DFT results

Within harmonic transition-state theory on RPBE//rev-vdW-DF2, the fragmentation of adsorbed Co(CH2CHCH2)(CO)3 into Co(CH2CHCH2)(CO)2 and CO adspecies on Si-terminated CoSi2(111) (remark: an adsorbed state has a lower form, perhaps behind a barrier; the reactant is unbound in this method, so this means little) is found to have a log10 of the forward rate constant in s⁻¹ (200 °C) of 2.3, a log10 of the forward rate constant in s⁻¹ (300 °C) of 3.8 and a log10 of the forward rate constant in s⁻¹ (400 °C) of 4.9. TiBr4* + AlI2* -> AlBrI2* + TiBr3* on γ-TiAl(110) with Al termination was studied in harmonic transition-state theory on rev-vdW-DF2 (remark: this method missed its lab check on barriers; further bonds break past the saddle), where its log10 of the forward rate constant in s⁻¹ (200 °C, per site at unit coverages) equals 9.8, its log10 of the forward rate constant in s⁻¹ (300 °C, per site at unit coverages) equals 10.3, its log10 of the forward rate constant in s⁻¹ (400 °C, per site at unit coverages) equals 10.7 and its log10 of the backward rate constant in s⁻¹ (300 °C, per site at unit coverages) equals 11.9. Within harmonic transition-state theory on rev-vdW-DF2, the reaction C2H4* → 2 CH2* on Si-terminated ZrSi2(021) (axes c < a < b) (remark: this method missed its lab check on barriers) is found to have a log10 of the forward rate constant in s⁻¹ (200 °C) of 6.1, a log10 of the forward rate constant in s⁻¹ (300 °C) of 7.3, a log10 of the forward rate constant in s⁻¹ (400 °C) of 8.2, a log10 of the backward rate constant in s⁻¹ (300 °C, per site at unit coverages) of 5.2 and a log10 of the reaction probability per collision from the gas (300 °C) of 0.0. Mo(CH3)F4* → MoF4* + CH3* on Mo(110) was studied in harmonic transition-state theory on r2SCAN+rVV10//rev-vdW-DF2 (remark: the same calculation in rev-vdW-DF2 missed its lab check on barriers), where its log10 of the forward rate constant in s⁻¹ (200 °C) equals 6.8, its log10 of the forward rate constant in s⁻¹ (300 °C) equals 8.0, its log10 of the forward rate constant in s⁻¹ (400 °C) equals 8.8 and its log10 of the backward rate constant in s⁻¹ (300 °C, per site at unit coverages) equals -0.6.